Computed values

HSE06-D3(BJ)//r2SCAN+rVV10 predicts that the reaction SiH(NMe2)3 → SiH(NMe2)2* + NMe2* (dissociative adsorption) on bare Si(100), with buckled dimers (p(2×2)) (1.18 nm² cell) (remark: its k-points omit Γ, so the gap may be too wide) has a calculated electronic gap of the thin slab model with its surface states prior to the reaction step of 0.80 eV, an energy of the slab's highest occupied state with respect to vacuum prior to reaction of -5.50 eV, an energy of the slab's lowest unoccupied state relative to the vacuum level before reaction of -4.70 eV and a calculated gap between the highest occupied and lowest unoccupied levels of the thin slab at the transition state (surface states included) of 0.63 eV.